Calculated properties

DFT-PBEsol gives CdTiO3 (Imma) (on the lattice of ZnTiO3) a conduction-band effective mass of 0.69 m_e.